compound, space group, system, expt., method, result
SbNbO4, Pna21, +1% biaxial strain in the (001) plane, "unstrained SbNbO4 (stibiocolumbite, Pna21): refractive index = 2.3977 (single crystal, at 589 nm, least principal value)", r2SCAN, "lowest zone-centre optic mode frequency (negative when imaginary) 37.23 cm-1; relative permittivity εr (electronic contribution, averaged over directions) 5.506; static refractive index n(0) averaged over directions 2.346"
Ga2AlP3, I-4m2, -, -, PET-OMAD-S+D3(BJ) (machine-learned potential), compression modulus 85 GPa
GeTiO4, P21/c, at the lattice parameters of GeSiO4, -, PBE, mean NN distance 1.841 Å; mean distance d_avg of the 6 nearest atoms from the Ti site 1.893 Å
spinel CdAl2S4, Fd-3m, -, -, optB88-vdW, CBM effective mass 0.17 m_e